Calculated properties

β-gallium oxide, P_{i} defect, charge state +5, free-carrier scattering neglected, defect concentration 1 × 10²⁰ cm⁻³, T = 300 K, RTA by PBEsol (partly with r2SCAN force constants) + T-matrix and Boltzmann transport (remark: the same calculation in r2SCAN missed its lab check on dopants that give free carriers; the defect's scattering is probably a little low; rough, as a distortion around the defect is nearly unstable) -> phonon frequency (below which 50% of the heat is carried) 2.1 THz, phonon mean free path (below which 50% of the heat is carried) 24 nm
monoclinic HfO2 [P21/c], As on O's site, threefold O site, charge +1, As relaxed off the site, like an interstitial beside a vacancy, no free-carrier scattering, 1e20 defects/cm³, 300 K, relaxation-time approximation by PBEsol (partly with r2SCAN force constants) + T-matrix and Boltzmann transport (remark: the same calculation in r2SCAN missed its lab check on dopants that give free carriers; the defect's scattering is probably a little low; the host's anharmonic force constants fit less well than usual) -> phonon frequency (below which 50% of the heat is carried) 2.2 THz, phonon mean free path (below which 50% of the heat is carried) 22 nm
gallium arsenide (GaAs), Co_{i} defect, 300 K, defect conc. 1E20/cm3, q = +1, 2 unpaired e⁻, relaxation-time approx., excl. free-carrier scattering by r2SCAN + T-matrix and Boltzmann transport (remark: this method missed its lab check on dopants that give free carriers; the defect's scattering is probably a little low; leaves out scattering by the defect's spin or reorientation) -> phonon frequency (below which 50% of the heat is carried) 1.6 THz, phonon mean free path (below which 50% of the heat is carried) 200 nm
c-boron phosphide, Cr_{B} defect, charge state -1, free-carrier scattering neglected, defect concentration 1 × 10²⁰ cm⁻³, T = 300 K, RTA by PBEsol (partly with r2SCAN force constants) + T-matrix and Boltzmann transport (remark: the same calculation in r2SCAN missed its lab check on dopants that give free carriers; from a small supercell, whose images affect the defect strongly) -> phonon frequency (below which 50% of the heat is carried) 2.9 THz, phonon mean free path (below which 50% of the heat is carried) 800 nm
gallium nitride (GaN), Si_{i} defect, charge state +2, free-carrier scattering neglected, defect concentration 1 × 10²⁰ cm⁻³, T = 300 K, RTA by r2SCAN + T-matrix and Boltzmann transport (remark: this method missed its lab check on dopants that give free carriers; the defect's scattering is probably a little low; its structure depends on the supercell's size) -> phonon frequency (below which 50% of the heat is carried) 1.8 THz, phonon mean free path (below which 50% of the heat is carried) 1300 nm
zinc-blende AlAs [F-43m], Ni on Al's site, neutral, 3 unpaired electrons, 1e20 defects/cm³, 300 K, relaxation-time approximation by r2SCAN + T-matrix and Boltzmann transport (remark: this method missed its lab check; leaves out scattering by the defect's spin or reorientation) -> phonon frequency (below which 50% of the heat is carried) 2.0 THz, phonon mean free path (below which 50% of the heat is carried) 330 nm
cubic aluminum phosphide, Ni_{i} defect, uncharged defects at 1E20/cm3, 300 K, relaxation-time approx. by PBEsol (partly with r2SCAN force constants) + T-matrix and Boltzmann transport (remark: the same calculation in r2SCAN missed its lab check) -> phonon frequency (below which 50% of the heat is carried) 2.9 THz, phonon mean free path (below which 50% of the heat is carried) 100 nm
zinc oxide (ZnO), Fe_{i} defect, 300 K, defect conc. 1E20/cm3, q = +2, 4 unpaired e⁻, relaxation-time approx., excl. free-carrier scattering by r2SCAN + T-matrix and Boltzmann transport (remark: this method missed its lab check on dopants that give free carriers; the defect's scattering is probably a little low; leaves out scattering by the defect's spin or reorientation) -> phonon frequency (below which 50% of the heat is carried) 1.9 THz, phonon mean free path (below which 50% of the heat is carried) 82 nm
3C-SiC [F-43m], interstitial Co, charge -1, no free-carrier scattering, 1e20 defects/cm³, 300 K, relaxation-time approximation by PBEsol (partly with r2SCAN force constants) + T-matrix and Boltzmann transport (remark: the same calculation in r2SCAN missed its lab check on dopants that give free carriers; the defect's scattering is probably a little low; may not be converged in the phonon mesh) -> phonon frequency (below which 50% of the heat is carried) 2.7 THz, phonon mean free path (below which 50% of the heat is carried) 870 nm
zinc blende GeSi [F-43m], C_{i} defect, relaxation time approximation at 300 K, ordered configuration, +1 charge state, spin moment 1 μ_B, defect density 1e20 cm⁻³, carrier scattering excluded by r2SCAN + T-matrix and Boltzmann transport (remark: this method missed its lab check on dopants that give free carriers; leaves out scattering by the defect's spin or reorientation; the real, disordered material conducts heat much less well) -> phonon frequency (below which 50% of the heat is carried) 1.4 THz, phonon mean free path (below which 50% of the heat is carried) 610 nm
beta-silicon nitride, Hf_{Si} defect, charge state -2, free-carrier scattering neglected, defect concentration 1 × 10²⁰ cm⁻³, T = 300 K, RTA by r2SCAN + T-matrix and Boltzmann transport (remark: this method missed its lab check on dopants that give free carriers; the defect's scattering is probably a little low; this method makes the pure crystal's conductivity far too high) -> phonon frequency (below which 50% of the heat is carried) 2.6 THz, phonon mean free path (below which 50% of the heat is carried) 83 nm
diamond (carbon), F_{i} defect, charge state -1, free-carrier scattering neglected, defect concentration 1 × 10²⁰ cm⁻³, T = 300 K, RTA by PBEsol (partly with r2SCAN force constants) + T-matrix and Boltzmann transport (remark: the same calculation in r2SCAN missed its lab check on dopants that give free carriers; may not be converged in the phonon mesh; from a small supercell, whose images affect the defect strongly; rough, as an atom is too loosely held to be harmonic) -> phonon frequency (below which 50% of the heat is carried) 10 THz, phonon mean free path (below which 50% of the heat is carried) 480 nm
zinc selenide (ZnSe), B_{Se} defect, 300 K, defect conc. 1E20/cm3, q = -1, 2 unpaired e⁻, relaxation-time approx., excl. free-carrier scattering by r2SCAN + T-matrix and Boltzmann transport (remark: this method missed its lab check on dopants that give free carriers; the defect's scattering is probably a little low; leaves out scattering by the defect's spin or reorientation) -> phonon frequency (below which 50% of the heat is carried) 1.3 THz, phonon mean free path (below which 50% of the heat is carried) 140 nm
monoclinic ZrO2 [P21/c], C on O's site, threefold O site, charge -2, no free-carrier scattering, 1e20 defects/cm³, 300 K, relaxation-time approximation by r2SCAN + T-matrix and Boltzmann transport (remark: this method missed its lab check on dopants that give free carriers; the defect's scattering is probably a little low; the host's anharmonic force constants fit less well than usual) -> phonon frequency (below which 50% of the heat is carried) 2.8 THz, phonon mean free path (below which 50% of the heat is carried) 25 nm
corundum (alumina), Mn_{i} defect, 300 K, defect conc. 1E20/cm3, q = +3, 2 unpaired e⁻, relaxation-time approx., excl. free-carrier scattering by HSE06 (partly with r2SCAN force constants) + T-matrix and Boltzmann transport (remark: the same calculation in r2SCAN missed its lab check on dopants that give free carriers; the defect's scattering is probably a little low; leaves out scattering by the defect's spin or reorientation) -> phonon frequency (below which 50% of the heat is carried) 3.9 THz, phonon mean free path (below which 50% of the heat is carried) 65 nm
zinc telluride (ZnTe), In_{Zn} defect, charge state +1, free-carrier scattering neglected, defect concentration 1 × 10²⁰ cm⁻³, T = 300 K, RTA by r2SCAN + T-matrix and Boltzmann transport (remark: this method missed its lab check on dopants that give free carriers; the defect's scattering is probably a little low; the change in the bonds probably reaches beyond the atoms calculated) -> phonon frequency (below which 50% of the heat is carried) 0.96 THz, phonon mean free path (below which 50% of the heat is carried) 400 nm
aluminum nitride (AlN), Co_{Al} defect, charge state +2, free-carrier scattering neglected, defect concentration 1 × 10²⁰ cm⁻³, T = 300 K, RTA by PBEsol (partly with r2SCAN force constants) + T-matrix and Boltzmann transport (remark: the same calculation in r2SCAN missed its lab check on dopants that give free carriers; the defect's scattering is probably a little low; from a small supercell, whose images affect the defect strongly) -> phonon frequency (below which 50% of the heat is carried) 3.2 THz, phonon mean free path (below which 50% of the heat is carried) 530 nm
indium gallium zinc oxide (ZnInGaO4) [R3m], Sb_{Zn} defect, relaxation time approximation at 300 K, ordered configuration, +2 charge state, spin moment 1 μ_B, defect density 1e20 cm⁻³, carrier scattering excluded by HSE06 (partly with r2SCAN force constants) + T-matrix and Boltzmann transport (remark: the same calculation in r2SCAN missed its lab check on dopants that give free carriers; the defect's scattering is probably a little low; leaves out scattering by the defect's spin or reorientation; the real, disordered material conducts heat much less well) -> phonon frequency (below which 50% of the heat is carried) 2.2 THz, phonon mean free path (below which 50% of the heat is carried) 44 nm
cubic boron arsenide, Na_{B} defect, RTA at 300 K, 1×10²⁰ cm⁻³ defects in the -2 charge state, Na displaced on relaxation into an interstitial–vacancy-like pair, without phonon–carrier scattering by PBEsol (partly with r2SCAN force constants) + T-matrix and Boltzmann transport (remark: the same calculation in r2SCAN missed its lab check on dopants that give free carriers; from a small supercell, whose images affect the defect strongly; rough, as a distortion around the defect is nearly unstable) -> phonon frequency (below which 50% of the heat is carried) 1.4 THz, phonon mean free path (below which 50% of the heat is carried) 1200 nm